[HISS] an O vacancy near the interface of orthorhombic HfO2(100) on amorphous SiO2, 5.0 Å into the amorphous SiO2 from interface 1, total charge 0, reaction: Si-Si + a free H atom → Si• + H-Si, or a bridge of H (remark: one path at one site in one model; an end point may not be fully relaxed; may include a change elsewhere in the stack; more than one step, with one saddle converged; not checked against measurements): relative energy of the transition state, referenced to the neutral site plus a free H atom = 0.09 eV
[harmonic transition-state theory on optB88-vdW//rev-vdW-DF2] dissociation of adsorbed CH3CHCH into CH3CCH* and H* on Si-terminated Mo5Si3(110) (remark: the same calculation in rev-vdW-DF2 missed its lab check on barriers): base-10 logarithm of the forward reaction rate constant in s⁻¹ at 200 °C = 6.4, base-10 logarithm of the forward reaction rate constant in s⁻¹ at 300 °C = 7.5, base-10 logarithm of the forward reaction rate constant in s⁻¹ at 400 °C = 8.3, common logarithm of the rate constant of the back reaction in s⁻¹ per site, at 300 °C and unit coverages = 3.7
[r2SCAN meta-GGA] an O vacancy near the interface of amorphous Al2O3 on bixbyite In2O3(001), 4.8 Å into the bixbyite In2O3 from interface 2, at a site bonded to 4 In, Fermi level at the VBM of bixbyite In2O3, against O2 molecules (remark: one site in one model; not converged with the cell's size; not checked against measurements): ΔHf (q = +2) = 0.68 eV, ΔHf (q = +1) = 2.32 eV
[r²SCAN with half a core hole] amorphous Ga-Zn oxide (Ga:Zn = 1:5), O atom (neighbours Zn at 1.91 Å (which has 4 O), Zn at 1.95 Å (4 O), Zn at 2.00 Å (4 O), Ga at 2.08 Å (5 O)), defect-free, quenched sample 1, 1 eV broadening, energy scale calibrated to ZnO's measured peak (remark: not checked against measurements; a learned potential made the glass): O K-edge absorption cross section at the 1st of 2 peaks = 1.04 Mb, O K-edge absorption cross section at the 2nd of 2 peaks = 1.09 Mb
[LAK with a full core hole on r²SCAN geometries] a-InZnO (In:Zn = 1:2), O atom (neighbours Zn at 1.90 Å (which has 4 O), Zn at 2.07 Å (4 O), In at 2.24 Å (5 O), In at 2.26 Å (6 O)), defect-free, quenched sample 4, 1 eV broadening, energy scale calibrated to ZnO's measured peak (remark: such values missed their lab check; a learned potential made the glass): photon energy at which the O K-edge absorption cross section first reaches 0.25 Mb = 531.58 eV, center of mass of the O K-edge XAS spectrum between 528 and 548 eV = 538.25 eV, O K-edge NEXAFS peak position (1st of 3) = 533.1 eV, O K-edge photoabsorption peak location (no. 2 of 3) = 537.3 eV, O K-edge XANES peak position (peak 3 of 3) = 545.4 eV
[LC-ωPBE-D3(BJ)/SMD//B3LYP-D4] breaking of the Si–N bond by two molecules of aqueous HF in a Si(NH2)2(OH)-N(SiH3)2 cluster representing silicon nitride, 3 further explicit waters, etchant at 1 mol/L, its parts already together, associative path (remark: this method missed its lab check): ΔG of the reactant complex vs. separated reactants (25 °C) = -6.1 kJ/mol, ΔG at 25 °C from the separated reactants to the first transition state (Si–F bond formation with hydrogen transfer) = 14.8 kJ/mol, ΔG(INT1, adduct) at 25 °C relative to separated reactants = -30.3 kJ/mol, Gibbs free energy of TS2 (2 H transfers) relative to the separated reactants at 25 °C = -20.7 kJ/mol, G(INT2, adduct) − G(separated reactants) at 25 °C = -74.0 kJ/mol, G_rel of the 3rd TS (Si-F bond-forming step, T = 25 °C, zero at separated reactants) = -47.8 kJ/mol
[r2SCAN meta-GGA] amorphous In-Ga oxide (In:Ga = 2:1), O atom (bonded to 4 In at 2.17 to 2.24 Å), defect-free, quenched sample 3 (remark: such values missed their lab check; a learned potential made the glass): electric quadrupole coupling constant C_Q of the O-17 nucleus = -2.96 MHz, asymmetry parameter of the nuclear quadrupole interaction = 0.40
[r²SCAN+rVV10] a single O adatom on Hf(0001) (remark: this method missed its lab check on barriers; the slab's magnetism may be an artefact): hopping barrier along the easiest diffusion direction = 0.923 eV
[r²SCAN+rVV10] O-substituted NbN(100) (10.3 N per nm² replaced, starting from the bare surface), 0.78 nm² cell (remark: a rebuilt layer, which a real surface needn't reach; from a provisional projection): initial mean ICOHP of intact Nb–N backbonds, surface Nb later bonded to 1 added O = -3.12 eV, final-state average ICOHP of the unbroken back bonds to N of surface Nb atoms having 1 added O neighbors = -3.32 eV
[HSE06 on r²SCAN geometries] amorphous In-Ga-Zn-O (In:Ga:Zn = 5:1:6), O atom (bonded to 1 In, 1 Ga and 1 Zn; 3.81 Å from the defect) at an O vacancy with one H 2.7 Å away (charge -1; as H on metal; the missing O was bonded to 2 In and 2 Zn; the metals nearest to the vacant site are In at 1.7 Å, Zn at 1.9 Å, In at 2.0 Å, Zn at 2.7 Å and Ga at 3.6 Å) (remark: such values missed their lab check; a learned potential made the glass; it may ionize in a larger cell; metals trap two of the electrons, and in HSE06 such forms are almost never as stable as charge +1): electric quadrupole coupling constant C_Q of the O-17 nucleus = 4.41 MHz
[rev-vdW-DF2//r²SCAN+rVV10] (100) AgCl surface, reaction Ag(py)* + pyridine(g) → Ag(py)2* (py = pyridine) at a top Ag atom (originally bonded to 4 Cl), 1.81 nm² cell (remark: not checked against measurements; a state may be metastable; the whole slab distorted, so it may not be the real surface): energy of reaction for ligand uptake = -0.78 eV
[B3LYP-D4/C-PCM] the second transition state in the aqueous cleavage of the Si-N bond of Si(OH)3-NHSi(NH2)3 (a cluster model of silicon nitride) by H3PO4, 3 further explicit waters, etchant at 1 mol/L, associative path; at this point: Si-N breaks: distance between the central Si and the leaving N = 2.490 Å, imaginary frequency (absolute value) = 109 cm-1
[PBE0-D3(BJ)/SMD//B3LYP-D4] H2PO4⁻-mediated Si–N bond scission in the SiCN model cluster Si(CH3)(OH)2-NHSiH3 in water, 3 further explicit waters, etchant at 1 mol/L, associative path (remark: this method missed its lab check; ωB97M-V's Si-N barriers are far below those from measured etch rates): overall free-energy barrier ΔG‡ (25 °C, largest climb from the reactants or any earlier minimum) = 64.6 kJ/mol, log10 of the per-bond transition state theory rate in s⁻¹ at 25 °C in 1 M etchant = 1.5
[transition-state theory with Eckart tunneling on r²SCAN-D4//ωB97X-D3(BJ)] gas-phase proton-transfer reaction RuF5 + HCOOH → Ru(HCOO)F4 + HF (remark: the same calculation in ωB97M-V missed its lab check on rates; overstated, as the saddle lies below the reactants): log₁₀ of the second-order rate constant (cm³ molecule⁻¹ s⁻¹) in the infinite-pressure limit at 100 °C = -9.4, log₁₀ of the second-order rate constant (cm³ molecule⁻¹ s⁻¹) in the infinite-pressure limit at 200 °C = -9.4, log₁₀ of the second-order rate constant (cm³ molecule⁻¹ s⁻¹) in the infinite-pressure limit at 300 °C = -9.5, log₁₀ of the second-order rate constant (cm³ molecule⁻¹ s⁻¹) in the infinite-pressure limit at 400 °C = -9.9
[HSE06 hybrid DFT] Ho-substituted polar orthorhombic HfO2 with Ho on 6.25% of cation sites and 1.56% of the O sites vacant to compensate it, stress-free, one quasi-random Hf30Ho2O63 cell (remark: not checked against measurements): bulk modulus K (VRH) = 212 GPa, G_VRH = 108 GPa
[HSE06 on r²SCAN geometries] a-InGaO (In:Ga = 3:1), O atom (bonded to 2 In and 1 Ga; 2.73 Å from the defect) at an O vacancy (charge +2; the missing O was bonded to 2 In and 1 Ga; nearest metals Ga at 2.3 Å, In at 2.5 Å, In at 2.5 Å, Ga at 2.6 Å and In at 2.9 Å) (remark: such values missed their lab check; a learned potential made the glass): electric quadrupole coupling constant C_Q of the O-17 nucleus = 5.65 MHz